Simulation summary

[DD-r²SCAN] bixbyite In2O3 (Ia-3), substitutional Tc on the In site, In site surrounded by 6 O atoms averaging 2.18 Å away, m_tot(q = +2) = 2 μB, m_tot(q = +1) = 3 μB, q = +2 not in its ground-state configuration (remark: the host also self-traps holes; such values missed their lab check): vertical photoluminescence energy for hole capture at charge +1 = 0.22 eV, vertical optical transition energy for hole ionization at q = +2 = 2.09 eV
[r²SCAN with HSE06 band edges] zinc-blende GeSi (F-43m), Na on Ge's site (remark: not converged with the cell's size; a charge may not be stable): ZPL energy for hole capture by the -1 charge state = 0.58 eV, reorganization energy for hole capture by the q = -1 defect = 0.16 eV, classical activation energy for non-radiative capture of a hole by the defect with charge -1 = 0.27 eV
[r²SCAN with half a core hole] amorphous Ga-Zn oxide (Ga:Zn = 5:1), O atom (neighbours Ga at 1.81 Å (which has 4 O), Ga at 1.89 Å (5 O), Ga at 2.02 Å (5 O)), defect-free, quenched sample 1, 1 eV broadening, energy scale calibrated to ZnO's measured peak (remark: such values missed their lab check; a learned potential made the glass): O K-edge absorption onset at a cross section of 0.25 Mb = 532.92 eV, center of gravity of the O K-edge absorption from 528 to 548 eV = 539.39 eV, O K-edge XAS peak position (1st of 3 peaks) = 535.0 eV, O K-edge XAS peak position (peak 2 of 3) = 539.9 eV, energy of the 3rd of 3 absorption maxima at the oxygen K edge = 547.0 eV
[rev-vdW-DF2//r²SCAN+rVV10] SiMe3Cl adsorbed on GaN(10-10), with one F on each top Ga and one H on each top N, coverage 1.01 per nm², reacted: split into SiC3H9F (with F from the surface, unbound) and Cl (on Ga), 1 Si-Cl bond opened (remark: not checked against measurements; other products may be lower): reactive adsorption energy relative to the gas-phase molecule (negative = exothermic) = -1.32 eV
[r²SCAN] cubic InP (F-43m), Si_In at the In core of the perfect 60° dislocation, Burgers vector 1/2⟨110⟩, line along ⟨110⟩, glide plane (111), core structure: glide set, with a 5/7 ring and a single period, one defect per 16.7 Å of line (remark: this method missed its lab check in Si; includes the potential of a charged line, which depends on the cell): defect–dislocation interaction energy, attraction counted as positive, Fermi energy 0.22 eV above the valence band edge = 0.62 eV, defect–dislocation interaction energy, attraction counted as positive, Fermi energy 0.89 eV above the valence band edge = 0.70 eV
[RPBE//r²SCAN+rVV10] rearranged form of hydroxylated tetragonal SrTiO3(001), SrO-ended, with OH that bridge two Sr and lattice OH, after replacing 1.7 OH per nm² by F, reaction OH(surface) + HF(g) → F(surface) + H2O(g), 1.21 nm² cell (remark: not checked against measurements): average reaction energy from zero to this coverage = -0.82 eV, incremental reaction energy, averaged from 0.8 per nm² up to this coverage = -0.81 eV
[HSE06 on r²SCAN+rVV10 geometries] polar orthorhombic (Pca21) Hf0.5Zr0.5O2 with Lu on 6.25% of the cation sites and compensating vacancies on 1.56% of the O sites, lattice-matched to the polar phase's (001) plane under -2% biaxial strain, own minimum-energy orientation, cation disorder from a single Hf15Zr15Lu2O63 SQS (remark: not checked against measurements): energy referenced to the polar Pca21 film = -28.9 meV per formula unit
[r²SCAN on HSE06 geometries] wurtzite AlN, substitutional Si on the Al site adjacent to substitutional Ti on the Al site, charge -1, spin 3/2, about C1 symmetry, nucleus: Si with 4 N at 1.68 to 1.79 Å, part of the defect, 3.21 Å from the atom with the most spin (remark: the isotropic part lacks core polarization): ²⁹Si Fermi contact term = -34.0 MHz, b(²⁹Si) (A∥ = a + 2b) = -0.78 MHz